Simulation summary

Crystal; Symmetry; Functional; Result
Hf4N3O; Cmmm; AM05; density of electronic states g(E) within roughly 0.2 eV on either side of the Fermi level 0.338 states/eV per atom
L12 AlCu3; Pm-3m; DFT-HSE06; calculated band gap 0.0 eV
GaAl3SbAs3; P3m1; TASK; calculated minimum direct band gap 0.862 eV
Sc2AsN; P4/mmm; DFT-PBEsol; "density of electronic states g(E) within roughly 0.4 eV on either side of the Fermi level 0.100 states/eV per atom; Hill shear modulus 86.35 GPa; Young's modulus E in the Hill approximation 209.7 GPa; frequency of the highest optical mode at Γ in the computed cell 399.0 cm⁻¹; ν_VRH 0.214; polycrystalline P-wave velocity 7.106 km/s"